crystal  symmetry  case  theory  remark  result
Sr2Zn3Ge  Pmm2  -  r²SCAN  -  density 4.915 g/cm³; mean distance to the nearest neighbour 2.794 Å; lattice constant a 4.306 Å; lattice constant b 4.522 Å; lattice constant c 7.704 Å; mean distance from the Zn site to its 3 nearest neighbours 2.536 Å
Pb2Ge2PAs3  C2  in the Cd2Ge2PAs3 lattice  GGA-PBEsol  -  mean distance to the nearest neighbour 2.503 Å; mean distance from the Pb site to its 4 nearest neighbours 2.961 Å
Ti3AlB4  Pmmm  -  GGA-PBEsol  -  bulk modulus 202 GPa
CsRbLi2Mg2O4  Cm  -  r2SCAN+D3(BJ)-ATM  -  mean electronic relative permittivity 3.078; long-wavelength refractive index (mean over directions) 1.754
BePbGe2P4  I-4  -  MACE-MPA-0 (machine-learned potential)  -  volume 21.6 Å³ per atom
Ag2HgSnSTe3  Cm  -  LDA  doubtful: it includes the strain energy of another functional's geometry  energy of formation -0.11 eV per atom
RbNa2SbO4  I-42m  -  r2SCAN+D3(BJ)  doubtful  hole mass (harmonic mean over directions) 3.320 m_e
W5TiN6  P3m1  -  rMS-RPBEl  -  density of states within about 0.4 eV of the Fermi level 0.576 states/eV per atom
Rb2Cd2SnTe4  C2/m  -  PET-MAD-S 1.6 (machine-learned potential)  -  volume 36.7 Å³ per atom
MgSn4Se5  C2/m  -  PBE0  -  calculated smallest direct gap 1.002 eV
Ti2Nb3N5  P-6m2  -  WC  doubtful: it includes the strain energy of another functional's geometry  energy of formation -1.66 eV per atom
Ir4Co  I4/m  -  PBEsol+SOC  -  net moment 0.31 μB per atom
TaMo2  Fd-3m  -  HSE  -  bulk modulus 258 GPa
Ag2PAsO6  P-1  -  r²SCAN  -  volume 12.0 Å³ per atom
Lu3Sb2S  P-3m1  in the Sc3Sb2S lattice  r2SCAN+SOC  -  density of states within about 0.2 eV of the Fermi level 0.233 states/eV per atom
SrCaRh4Sn4  Cmmm  +1.5% strain applied along the [001] axis  PET-OMAD-S (machine-learned potential)  -  energy relative to the unstrained cell 1.448 meV/atom; uniaxial stress, positive in tension 1.406 GPa
PtZnIn2  P63/mmc  -  GGA-PBEsol  -  volume 19.0 Å³ per atom
SrMgCu2Si2  P-3m1  -  r²SCAN  -  lattice constant a 4.163 Å; lattice constant c 7.292 Å; density 4.479 g/cm³; mean distance to the nearest neighbour 2.600 Å
SrB2PtO6  R-3  at a pressure of 8 GPa  GGA-PBEsol  -  lowest optical phonon at the zone centre (negative if imaginary) 127.6 cm⁻¹; mean electronic relative permittivity 4.465; long-wavelength refractive index (mean over directions) 2.113; birefringence (extraordinary less ordinary index) -0.392
BaAlBSnO6  R3  -  r²SCAN  -  highest zone-centre vibration of the computed cell 1118 cm⁻¹
Fe2CoSn3  Cmmm  -  GGA-PBEsol  without LO-TO splitting  top optical phonon 273 cm⁻¹
CuC2N3  Cmcm  under biaxial strain of +1% in the (010) plane  r2SCAN+D3(BJ)  -  volume 13.0 Å³ per atom
Hf2TiC3  I4/mmm  -  vdW-DF2  -  calculated band gap 0.00 eV
Ti3MoGa2  P2/m  -  r²SCAN  -  lattice constant a 4.292 Å; lattice constant b 3.369 Å; lattice constant c 6.816 Å; density 6.728 g/cm³; mean distance to the nearest neighbour 2.688 Å; mean distance from Ti to its 14 nearest neighbours 2.913 Å
Ta2AsP  R3m  -  MACE-MPA-0 (machine-learned potential)  -  volume 16.3 Å³ per atom
Ti2NiSi  P4/mmm  -  GGA-PBEsol  -  lowest optical phonon at the zone centre (negative if imaginary) 159.9 cm⁻¹
Pt2CuAl  I4/mmm  -  HISS  -  lowest optical phonon at the zone centre (negative if imaginary) 105.6 cm⁻¹
LiBa2NS  P4/mmm  -  LDA  -  lowest optical phonon at the zone centre (negative if imaginary) -43.27 cm⁻¹
Ca2Zn4Si3Ge  Amm2  -  r²SCAN  doubtful: the cell and its end members may not have kept one structure  energy of mixing from CaZn2Si2 and CaZn2Ge2 in the I4/mmm structure 1.472 meV/atom
Pt3Se4Te2  P3m1  -  rVV10  without LO-TO splitting  top optical phonon 196 cm⁻¹
SrGeF6  Fm-3m  -  BEEF-vdW  -  lowest optical phonon at the zone centre (negative if imaginary) -35.05 cm⁻¹
Ta2Nb2CN  Imm2  -  HSE  -  density of states within about 0.2 eV of the Fermi level 0.623 states/eV per atom